{"formula": "Yb₂TiB₂O₆", "sg": "C2/m, no. 12", "xc": "r2SCAN+U shifted to the HSE06 gap", "index of refraction at 589 nm for light polarized 25° from the c-axis": 2.65, "refractive index for 589 nm light polarised at an angle of 11° to the b-axis": 2.67, "refractive index at 589 nm in a direction 52° from the a axis": 3.01}
{"formula": "CaY2Sb2", "sg": "P4/mbm", "xc": "r2SCAN+rVV10", "absorptive part of the interband relative permittivity at 3 eV": 11, "absorptive part of the interband relative permittivity at 5 eV": 8.3}
{"formula": "Pd₂IrMg₈", "sg": "Immm, no. 71", "xc": "r²SCAN", "energy width ΔE of the hyperbolic window [eV]": 0.00, "mean interband ε″ (800–2500 nm)": 36}
{"formula": "K2AgCl4", "sg": "P4/mmm", "xc": "HSE06", "computed band gap Eg [eV]": 1.6}